Computed values

According to HSE, Mo5Al (Cmmm, No. 65) has a formation energy of 0.01 eV/atom. At the HSE level, WPt2Ni (I4/mmm, No. 139) shows a formation energy of -0.26 eV/atom. According to SevenNet-0 (machine-learned potential), TlInCl3 (R3, No. 146) has a formation energy of -1.13 eV/atom. At the GGA-PBEsol level, Ba2Bi (I4/mmm) shows a formation energy of -0.83 eV/atom. At the r²SCAN level, Cr3Ge (Pm-3n) shows a formation energy of 0.08 eV/atom. According to GGA-PBEsol, CdAlAsS (R3m, No. 160) has a formation energy of -0.57 eV/atom. According to TM, Sc2O (P4/nmm, No. 129) has a formation energy of -2.01 eV/atom. According to BEEF-vdW, Hg3ZnSeTe3 (Pm, No. 6) has a formation energy of -0.15 eV/atom. According to r²SCAN+D3(BJ)-ATM, ZrTiMoPd (F-43m) has a formation energy of -0.35 eV/atom. According to GGA-PBEsol, MoAlO4 (Cmmm, No. 65) has a formation energy of -2.43 eV/atom. According to GGA-PBEsol, MgScZnGa (Pmmm, No. 47) has a formation energy of -0.39 eV/atom. At the GGA-PBEsol level, LaCu2P2 (P-3m1) shows a formation energy of -0.73 eV/atom. At the PBEsol+D3(BJ) level, AgInSTe (I212121, No. 24) shows a formation energy of -0.26 eV/atom. According to rVV10, Cu2Br3Cl (Pm, No. 6) has a formation energy of -0.59 eV/atom. At the PET-MAD-S 1.6+D3(BJ) (machine-learned potential) level, Y4Ge2Br3Cl (Cm) shows a formation energy of -1.87 eV/atom. According to GGA-PBEsol, DyIrSi3 (I4mm, No. 107) has a formation energy of -0.86 eV/atom. According to DFT-LDA, Ru2CuAl3 (Cmmm, No. 65) (remark: doubtful: it includes the strain energy of another functional's geometry) has a formation energy of -0.60 eV/atom. According to SevenNet-l3i5 (machine-learned potential), La3RuZn2 (P4/mmm, No. 123) has a formation energy of -0.30 eV/atom. At the r²SCAN level, In3GaSb2 (P-3m1, No. 164) shows a formation energy of 0.06 eV/atom. According to DFT-LDA, Y4Rh4PbSi3 (I4mm) (remark: doubtful: it includes the strain energy of another functional's geometry) has a formation energy of -0.90 eV/atom. At the MS-PBEl level, orthorhombic Ti3Sn (remark: doubtful: it includes the strain energy of another functional's geometry) shows a formation energy of -0.36 eV/atom. At the HSE level, SrNbIr2Al (I-4m2, No. 119) (remark: doubtful: it includes the strain energy of another functional's geometry) shows a formation energy of -0.62 eV/atom. At the GGA-PBEsol level, Cu4AlGaS6 (Cm, No. 8) shows a formation energy of -0.58 eV/atom. At the GGA-PBEsol level, Sc3InS6 (R3, No. 146) shows a formation energy of -1.59 eV/atom. According to HSE, PtRhSi (F-43m, No. 216) has a formation energy of -1.00 eV/atom. According to r²SCAN-L, Y2PdGe (Amm2) has a formation energy of -0.92 eV/atom. At the HSE level, Zr3Si3N8 (R-3m, No. 166) shows a formation energy of -1.03 eV/atom. At the HSE level, Pb2Sn2SeTe3 (R3m, No. 160) shows a formation energy of -0.40 eV/atom. At the MACE-MPA-0 (machine-learned potential) level, HfTiAl6 (P4/mmm) shows a formation energy of -0.38 eV/atom. According to PET-OMat-S (machine-learned potential), In2Ga2AlAs5 (I-4m2, No. 119) has a formation energy of -0.31 eV/atom. At the GGA-PBEsol level, CuAl2AsS2 (I-4m2, No. 119) shows a formation energy of -0.66 eV/atom. According to MACE-MPA-0 (machine-learned potential), BaPdNiGa (R3m, No. 160) has a formation energy of -0.48 eV/atom.